DFT results

compound  case  method  remark  result
carbon substituting for oxygen near the interface of amorphous Al$_2$O$_3$ on amorphous InGaZnO$_4$  6.9 Å into the a-InGaZnO$_4$ from interface 1  DFT-HSE06  one site in one model; a metastable level; the glass itself may hold the carrier; includes a wider rearrangement of the stack; an unsure charge correction; this method missed its lab check  +5/+4 CTL referenced to the VBM of amorphous InGaZnO$_4$ 1.71 eV
O vacancy with added NH near the interface of amorphous SiO$_2$ on amorphous InGaZnO$_4$  0.3 Å into the a-SiO$_2$ from interface 1  TASK  one site in one model; a metastable level in HSE06; the passivant doesn't stay bonded at the defect; the same calculation in HSE06 missed its lab check  +1/0 CTL referenced to the VBM of amorphous InGaZnO$_4$ 0.68 eV